Simulation summary

We ran HSEsol on KNO2 [P21/c] and found that its computed band-gap energy is 4.59 eV.

When TiNiLa2O6(11-20) [R-3] (11.1 Å thick film) is calculated with HSE06 (remark: not the ground state), the computed band-gap energy is 3.98 eV.

We ran PBEsol+DMFT on the (110) surface of Heusler TiCo2Al [Fm-3m] (6.1 Å film) and found that its computed band-gap energy is 0.00 eV.

When InHgTlCl6 [P312] is calculated with DD-RSH-CAM, the computed band-gap energy is 4.81 eV.

When the (10-11) surface of Ti3Al [P63/mmc] (13.5 Å film) is calculated with r2SCAN+D3(BJ)-ATM, the computed band-gap energy is 0.00 eV. Experimentally, bulk Ti3Al (P63/mmc) has a band gap of 0 eV (metallic, no gap).

When CrSr2BaF8(110) [P-1] (3.5 Å thick film) is calculated with HISS, the computed band-gap energy is 5.77 eV.

When MgZrO3 [R-3] is calculated with HISS, the computed band-gap energy is 7.17 eV.

When MgCd4S3Te2 [Cm] is calculated with revM06, the computed band-gap energy is 2.24 eV.

We ran HSE06 on MoZr2N3(100) [C2/m] (11.4 Å thick film) and found that its computed band-gap energy is 0.00 eV.

When the (110) surface of Mg5ZnO6 [P-4m2] (11.9 Å film) is calculated with HSEsol, the computed band-gap energy is 3.39 eV.

When Cd2MgCaBa2P2As2 [Cm] is calculated with HSE06, the computed band-gap energy is 1.36 eV.

When the (110) surface of Cs3BP2 [C2/c] (6.6 Å film) is calculated with LDA, the computed band-gap energy is 1.40 eV.

When Ni2ScGe3(001) [I4/mmm] (11.9 Å thick film) is calculated with HSE06, the computed band-gap energy is 0.00 eV.

We ran HSEsol on Cu5Mg(110) [C2/m] (10.0 Å thick film) and found that its computed band-gap energy is 0.00 eV.

When Bi2Sr3O(110) [Cmcm] (11.3 Å thick film) is calculated with HISS, the computed band-gap energy is 0.00 eV.

When the (001) surface of NbNiGe [I4/mmm] (19.3 Å film) is calculated with HSEsol, the computed band-gap energy is 0.00 eV.

We ran WC on the (001) surface of FeCo2 [C2/m] (7.9 Å film) and found that its computed band-gap energy is 0.00 eV.

When Nb3N2(10-11) [R-3c] (8.7 Å thick film) is calculated with TM, the computed band-gap energy is 0.00 eV.

We ran HSE06 on Sr4BaO5(010) [C2/m] (5.5 Å thick film) and found that its computed band-gap energy is 2.12 eV.

When Cu3CoTi4(100) [I4mm] (10.7 Å thick film) is calculated with HSE06, the computed band-gap energy is 0.00 eV.

When ZnCaAs(001) [C2/m] (12.7 Å thick film) is calculated with HISS, the computed band-gap energy is 1.12 eV.

We ran PBEsol on Al3Fe2(001) [I4/mmm] (21.4 Å thick film) and found that its computed band-gap energy is 0.00 eV.

We ran HSE06 on AgRbO2(100) [C2/c] (13.1 Å thick film) and found that its computed band-gap energy is 2.40 eV.

When Al2In4P3As3 [Cm] is calculated with HSE06, the computed band-gap energy is 1.32 eV.

When AuHf4S8(001) [F-43m] (10.4 Å thick film) is calculated with WC, the computed band-gap energy is 0.00 eV.

We ran PBEsol+DMFT on In2Rh(101) [I4/mcm] (6.4 Å thick film) and found that its computed band-gap energy is 0.00 eV.

When Sn2Al3CoZr3(10-10) [P-62m] (12.1 Å thick film) is calculated with PBEsol, the computed band-gap energy is 0.00 eV.

When Zn2CuY3 [P4/mmm] is calculated with WC, the computed band-gap energy is 0.00 eV.

We ran HSE12s on In3NiRh2 [P-3m1] and found that its computed band-gap energy is 0.00 eV.

When Sn2In5(001) [C2/m] (7.4 Å thick film) is calculated with HSE06, the computed band-gap energy is 0.00 eV.

We ran HSE06 on ZrCa2O4(010) [Pbam] (9.8 Å thick film) and found that its computed band-gap energy is 4.75 eV.

When Hg2MgTe3 [Imm2] is calculated with PBEsol (remark: doubtful: two programs disagree under PBEsol), the computed band-gap energy is 0.19 eV.